DFT results

formula & symmetry & case & functional & q$_{Bader}$(Rh) [e] & minimum Rh-Cu distance [Å] \\
\hline
Cu & Fm-3m & cleavage through a sheet of Rh on Cu sites in the (100) plane, 3.92 Rh per nm² or 1 per 4 primitive cells of the plane, neutral cell, cut between atomic planes 1.79 Å apart, with Rh in the crystal before cleaving & r2SCAN meta-GGA & -0.43 & 2.527 \\